DFT results

compound, case, functional, remark, result
two-atom system of uncharged As and Xe in free space, "lowest electronic state found, relative to the separate atoms", scalar-relativistic ωB97M-V, not checked against measurements, interatomic potential energy U(r) at r = 1.3 Å 68.66 eV; interatomic potential energy U(r) at r = 1.4 Å 47.74 eV; interatomic potential energy U(r) at r = 1.5 Å 33.17 eV; interatomic potential energy U(r) at r = 1.6 Å 23.02 eV; interatomic potential energy U(r) at r = 1.8 Å 11.10 eV; interatomic potential energy U(r) at r = 2 Å 5.492 eV
two-atom system of uncharged F and Ne in free space, "lowest electronic state found, relative to the separate atoms", scalar-relativistic PBE0, not checked against measurements, interatomic potential energy U(r) at r = 0.07 Å 11652.6 eV; interatomic potential energy U(r) at r = 0.1 Å 6913.5 eV; interatomic potential energy U(r) at r = 0.125 Å 4846.7 eV; interatomic potential energy U(r) at r = 0.15 Å 3569.6 eV; interatomic potential energy U(r) at r = 0.2 Å 2155.5 eV; interatomic potential energy U(r) at r = 0.25 Å 1412.2 eV
two-atom system of uncharged Mo and Tl in free space, "lowest electronic state found, relative to the separate atoms", scalar-relativistic MP2, not checked against measurements, interatomic potential energy U(r) at r = 1 Å 283.4 eV
two-atom system of uncharged Ag and Sb in free space, "lowest electronic state found, relative to the separate atoms", scalar-relativistic MP2, not checked against measurements, interatomic potential energy U(r) at r = 2.2 Å -0.765 eV; interatomic potential energy U(r) at r = 2.4 Å -1.414 eV
two-atom system of uncharged Kr and I in free space, "lowest electronic state found, relative to the separate atoms", scalar-relativistic Hartree-Fock, not checked against measurements, interatomic potential energy U(r) at r = 3.5 Å 0.110 eV
an isolated pair of neutral Cr and Cs atoms, "lowest electronic state found, relative to the separate atoms", scalar-relativistic PBE0, not checked against measurements, interatomic potential energy U(r) at r = 2.2 Å 1.834 eV; interatomic potential energy U(r) at r = 2.4 Å 0.802 eV; interatomic potential energy U(r) at r = 2.6 Å 0.203 eV; interatomic potential energy U(r) at r = 2.8 Å -0.162 eV; interatomic potential energy U(r) at r = 3 Å -0.384 eV
two-atom system of uncharged He and Kr in free space, "lowest electronic state found, relative to the separate atoms", scalar-relativistic ωB97M-V, the same calculation in r2SCAN missed its lab check on noble gases' repulsion below 80 eV, interatomic potential energy U(r) at r = 0.3 Å 628.8 eV; interatomic potential energy U(r) at r = 0.35 Å 451.3 eV; interatomic potential energy U(r) at r = 0.4 Å 335.9 eV; interatomic potential energy U(r) at r = 0.45 Å 254.7 eV; interatomic potential energy U(r) at r = 0.5 Å 194.7 eV; interatomic potential energy U(r) at r = 0.6 Å 116.5 eV
two-atom system of uncharged Ge and Au in free space, "lowest electronic state found, relative to the separate atoms", scalar-relativistic r²SCAN, not checked against measurements, interatomic potential energy U(r) at r = 0.35 Å 8716.7 eV; interatomic potential energy U(r) at r = 0.4 Å 5976.7 eV; interatomic potential energy U(r) at r = 0.45 Å 4222.1 eV; interatomic potential energy U(r) at r = 0.5 Å 3023.2 eV; interatomic potential energy U(r) at r = 0.6 Å 1584.5 eV; interatomic potential energy U(r) at r = 0.7 Å 886.3 eV
an isolated pair of neutral In and Hg atoms, "lowest electronic state found, relative to the separate atoms", scalar-relativistic LDA, not checked against measurements, interatomic potential energy U(r) at r = 0.4 Å 8541.1 eV; interatomic potential energy U(r) at r = 0.45 Å 5959.4 eV; interatomic potential energy U(r) at r = 0.5 Å 4303.2 eV; interatomic potential energy U(r) at r = 0.6 Å 2406.2 eV; interatomic potential energy U(r) at r = 0.7 Å 1390.3 eV; interatomic potential energy U(r) at r = 0.8 Å 826.1 eV
two-atom system of uncharged Mo and Ba in free space, "lowest electronic state found, relative to the separate atoms", scalar-relativistic ωB97M-V, not checked against measurements, interatomic potential energy U(r) at r = 2.4 Å 0.320 eV; interatomic potential energy U(r) at r = 2.6 Å 0.085 eV
two-atom system of uncharged Na and Co in free space, "lowest electronic state found, relative to the separate atoms", scalar-relativistic r²SCAN, not checked against measurements; r2SCAN's free Co atom has a configuration that isn't the lowest in CCSD(T), interatomic potential energy U(r) at r = 0.8 Å 125.7 eV; interatomic potential energy U(r) at r = 0.9 Å 78.23 eV; interatomic potential energy U(r) at r = 1 Å 48.17 eV; interatomic potential energy U(r) at r = 1.1 Å 29.79 eV; interatomic potential energy U(r) at r = 1.2 Å 18.84 eV; interatomic potential energy U(r) at r = 1.3 Å 11.88 eV
two-atom system of uncharged Ca and Ge in free space, "lowest electronic state found, relative to the separate atoms", scalar-relativistic CCSD(T), not checked against measurements, interatomic potential energy U(r) at r = 1.8 Å 5.129 eV; interatomic potential energy U(r) at r = 2 Å 2.616 eV; interatomic potential energy U(r) at r = 2.2 Å 0.631 eV; interatomic potential energy U(r) at r = 2.4 Å -0.516 eV
an isolated pair of neutral N and Kr atoms, "lowest electronic state found, relative to the separate atoms", scalar-relativistic Hartree-Fock, not checked against measurements, interatomic potential energy U(r) at r = 0.4 Å 1032.1 eV; interatomic potential energy U(r) at r = 0.45 Å 746.9 eV; interatomic potential energy U(r) at r = 0.5 Å 555.1 eV; interatomic potential energy U(r) at r = 0.6 Å 328.2 eV; interatomic potential energy U(r) at r = 0.7 Å 204.2 eV; interatomic potential energy U(r) at r = 0.8 Å 126.6 eV
two-atom system of uncharged O and Ti in free space, "lowest electronic state found, relative to the separate atoms", scalar-relativistic ωB97M-V, not checked against measurements, interatomic potential energy U(r) at r = 0.9 Å 35.08 eV; interatomic potential energy U(r) at r = 1 Å 17.95 eV; interatomic potential energy U(r) at r = 1.1 Å 7.629 eV; interatomic potential energy U(r) at r = 1.2 Å 1.127 eV; interatomic potential energy U(r) at r = 1.3 Å -2.901 eV; interatomic potential energy U(r) at r = 1.4 Å -5.201 eV
two-atom system of uncharged Mg and Br in free space, "lowest electronic state found, relative to the separate atoms", scalar-relativistic r²SCAN, not checked against measurements; the basis may hold a barely bound electron too tightly, interatomic potential energy U(r) at r = 0.6 Å 506.9 eV
an isolated pair of neutral Hg and Pb atoms, "lowest electronic state found, relative to the separate atoms", scalar-relativistic LDA, not checked against measurements, interatomic potential energy U(r) at r = 1 Å 410.6 eV; interatomic potential energy U(r) at r = 1.1 Å 264.3 eV
two-atom system of uncharged Li and Zr in free space, "lowest electronic state found, relative to the separate atoms", scalar-relativistic MP2, not checked against measurements, interatomic potential energy U(r) at r = 0.1 Å 8292.9 eV; interatomic potential energy U(r) at r = 0.125 Å 5735.9 eV; interatomic potential energy U(r) at r = 0.15 Å 4149.5 eV; interatomic potential energy U(r) at r = 0.2 Å 2406.0 eV; interatomic potential energy U(r) at r = 0.25 Å 1553.6 eV; interatomic potential energy U(r) at r = 0.3 Å 1076.4 eV
an isolated pair of neutral K and Cd atoms, "lowest electronic state found, relative to the separate atoms", scalar-relativistic CCSD(T), not checked against measurements, interatomic potential energy U(r) at r = 3.5 Å -0.005 eV
two-atom system of uncharged Ca and Se in free space, "lowest electronic state found, relative to the separate atoms", scalar-relativistic LDA, not checked against measurements, interatomic potential energy U(r) at r = 0.25 Å 7476.2 eV; interatomic potential energy U(r) at r = 0.3 Å 4857.7 eV; interatomic potential energy U(r) at r = 0.35 Å 3342.6 eV; interatomic potential energy U(r) at r = 0.4 Å 2401.1 eV; interatomic potential energy U(r) at r = 0.45 Å 1719.3 eV; interatomic potential energy U(r) at r = 0.5 Å 1233.5 eV
two-atom system of uncharged H and Y in free space, "lowest electronic state found, relative to the separate atoms", scalar-relativistic PBE0, not checked against measurements, interatomic potential energy U(r) at r = 1.2 Å 2.472 eV; interatomic potential energy U(r) at r = 1.3 Å 0.591 eV; interatomic potential energy U(r) at r = 1.4 Å -0.715 eV; interatomic potential energy U(r) at r = 1.5 Å -1.604 eV
two-atom system of uncharged He and Ti in free space, "lowest electronic state found, relative to the separate atoms", scalar-relativistic Hartree-Fock, not checked against measurements, interatomic potential energy U(r) at r = 0.6 Å 78.33 eV; interatomic potential energy U(r) at r = 0.7 Å 50.47 eV; interatomic potential energy U(r) at r = 0.8 Å 33.91 eV; interatomic potential energy U(r) at r = 0.9 Å 23.02 eV; interatomic potential energy U(r) at r = 1 Å 15.55 eV; interatomic potential energy U(r) at r = 1.1 Å 10.46 eV
two-atom system of uncharged Y and Ba in free space, "lowest electronic state found, relative to the separate atoms", scalar-relativistic LDA, not checked against measurements, interatomic potential energy U(r) at r = 2.4 Å 0.179 eV; interatomic potential energy U(r) at r = 2.6 Å -0.601 eV; interatomic potential energy U(r) at r = 2.8 Å -0.945 eV
two-atom system of uncharged Si and As in free space, "lowest electronic state found, relative to the separate atoms", scalar-relativistic Hartree-Fock, not checked against measurements, interatomic potential energy U(r) at r = 0.2 Å 8787.0 eV; interatomic potential energy U(r) at r = 0.25 Å 5499.2 eV; interatomic potential energy U(r) at r = 0.3 Å 3580.5 eV; interatomic potential energy U(r) at r = 0.35 Å 2418.2 eV; interatomic potential energy U(r) at r = 0.4 Å 1701.1 eV; interatomic potential energy U(r) at r = 0.45 Å 1242.0 eV
two-atom system of uncharged Si and Ar in free space, "lowest electronic state found, relative to the separate atoms", scalar-relativistic PBE0, not checked against measurements, interatomic potential energy U(r) at r = 1 Å 79.56 eV; interatomic potential energy U(r) at r = 1.1 Å 53.08 eV; interatomic potential energy U(r) at r = 1.2 Å 34.96 eV; interatomic potential energy U(r) at r = 1.3 Å 22.96 eV; interatomic potential energy U(r) at r = 1.4 Å 15.11 eV; interatomic potential energy U(r) at r = 1.5 Å 10.00 eV
an isolated pair of neutral Cl and Mn atoms, "lowest electronic state found, relative to the separate atoms", scalar-relativistic PBE0, not checked against measurements, interatomic potential energy U(r) at r = 1.8 Å -1.731 eV; interatomic potential energy U(r) at r = 2 Å -3.363 eV
two-atom system of uncharged Be and Nb in free space, "lowest electronic state found, relative to the separate atoms", scalar-relativistic MP2, not checked against measurements, interatomic potential energy U(r) at r = 1.4 Å 5.936 eV; interatomic potential energy U(r) at r = 1.5 Å 4.014 eV; interatomic potential energy U(r) at r = 1.6 Å 2.794 eV; interatomic potential energy U(r) at r = 1.8 Å 0.731 eV; interatomic potential energy U(r) at r = 2 Å -0.349 eV; interatomic potential energy U(r) at r = 2.2 Å -0.843 eV
two-atom system of uncharged Ne and Sn in free space, "lowest electronic state found, relative to the separate atoms", scalar-relativistic CCSD(T), not checked against measurements, interatomic potential energy U(r) at r = 0.5 Å 989.6 eV; interatomic potential energy U(r) at r = 0.6 Å 560.1 eV; interatomic potential energy U(r) at r = 0.7 Å 338.0 eV; interatomic potential energy U(r) at r = 0.8 Å 215.8 eV; interatomic potential energy U(r) at r = 0.9 Å 141.3 eV; interatomic potential energy U(r) at r = 1 Å 89.20 eV
two-atom system of uncharged S and I in free space, "lowest electronic state found, relative to the separate atoms", scalar-relativistic ωB97M-V, not checked against measurements, interatomic potential energy U(r) at r = 0.25 Å 8870.9 eV; interatomic potential energy U(r) at r = 0.3 Å 5921.6 eV; interatomic potential energy U(r) at r = 0.35 Å 4028.4 eV; interatomic potential energy U(r) at r = 0.4 Å 2827.4 eV; interatomic potential energy U(r) at r = 0.45 Å 2055.5 eV; interatomic potential energy U(r) at r = 0.5 Å 1541.5 eV
two-atom system of uncharged Si and Hg in free space, "lowest electronic state found, relative to the separate atoms", scalar-relativistic ωB97M-V, not checked against measurements, interatomic potential energy U(r) at r = 1.2 Å 54.62 eV; interatomic potential energy U(r) at r = 1.3 Å 35.51 eV; interatomic potential energy U(r) at r = 1.4 Å 23.16 eV; interatomic potential energy U(r) at r = 1.5 Å 15.02 eV; interatomic potential energy U(r) at r = 1.6 Å 9.608 eV; interatomic potential energy U(r) at r = 1.8 Å 3.574 eV
two-atom system of uncharged He and N in free space, "lowest electronic state found, relative to the separate atoms", scalar-relativistic MP2, not checked against measurements, interatomic potential energy U(r) at r = 0.25 Å 264.5 eV; interatomic potential energy U(r) at r = 0.3 Å 176.8 eV; interatomic potential energy U(r) at r = 0.35 Å 120.5 eV; interatomic potential energy U(r) at r = 0.4 Å 83.32 eV; interatomic potential energy U(r) at r = 0.45 Å 58.37 eV; interatomic potential energy U(r) at r = 0.5 Å 41.41 eV
two-atom system of uncharged Ar and Os in free space, "lowest electronic state found, relative to the separate atoms", scalar-relativistic Hartree-Fock, not checked against measurements, interatomic potential energy U(r) at r = 0.7 Å 611.0 eV; interatomic potential energy U(r) at r = 0.8 Å 371.6 eV; interatomic potential energy U(r) at r = 0.9 Å 230.0 eV
an isolated pair of neutral O and Zr atoms, "lowest electronic state found, relative to the separate atoms", scalar-relativistic Hartree-Fock, not checked against measurements, interatomic potential energy U(r) at r = 0.15 Å 10539.5 eV; interatomic potential energy U(r) at r = 0.2 Å 6197.2 eV; interatomic potential energy U(r) at r = 0.25 Å 3940.6 eV; interatomic potential energy U(r) at r = 0.3 Å 2589.8 eV; interatomic potential energy U(r) at r = 0.35 Å 1762.0 eV; interatomic potential energy U(r) at r = 0.4 Å 1240.9 eV